DFT results

Calculations on CaNi<sub>2</sub>Al<sub>2</sub> (space group I4/mmm, No. 139) with PBEsol yield a calculated band gap of 0.00 eV. Calculations on RbNaNiF<sub>6</sub> (space group R3m, No. 160) (temperature: 300) with PET-OMat, anharmonic (SCPH) (on a structure that the potential relaxed and DFT didn't) yield a MLIP-based SCPH lowest static phonon frequency of the superlattice at 300 K of -24 cm⁻¹, a lowest static phonon frequency among unit-cell-doubling modes at 300 K from SCPH using a machine-learning interatomic potential of -24 cm⁻¹, a lowest static optical phonon frequency at Γ, if that mode is polar (SCPH, ML potential, 300 K) of -5 cm⁻¹ and a degree of anharmonicity σ at 300 K from SCPH with a machine-learning potential of 0.33.